HSE06 gives the (11-20) face of CoPd intermetallic [P-6m2, hexagonal] (film thickness 4.0 Å) (remark: doubtful: it includes the strain energy of another functional's geometry) a surface formation energy of 1.49 J/m².
PBEsol gives the (10-10) face of CdGa2HfO6 (cadmium gallium hafnium oxide) [P-3m1, trigonal] (film thickness 8.9 Å) a surface formation energy of 0.68 J/m².